Simulation summary

r2SCAN meta-GGA predicts that oxygen vacancy near the Al₂O₃/GaN(0001) interface (depth 3.1 Å in a-Al₂O₃ from interface 1 with the Ga face (0001) of GaN, site with 3 Al neighbours) (remark: one site in one model; not converged with the cell's size; a lower structure may be missing; the same calculation in HSE06 missed its lab check) has a transition level above valence band of GaN (+2/0) of 2.13 eV.
TASK predicts that an O vacancy with added F near the interface of SiO2 on the polar faces of GaN (interface 1, GaN (0001) (Ga face)/amorphous SiO₂, d = 0.7 Å into the SiO₂) (remark: one site in one model; the same calculation in HSE06 missed its lab check) has a transition level above valence band of GaN (+1/0) of 2.30 eV.
HISS predicts that an N vacancy close to the Si₃N₄/GaN interface for the two polar orientations of GaN (depth 4.0 Å in a-Si₃N₄ from interface 2 with the N face (0001̄) of GaN, site with 3 Si neighbours) (remark: one site in one model; not converged with the cell's size; the same calculation in HSE06 missed its lab check) has a transition level above valence band of GaN (+3/+1) of 2.26 eV.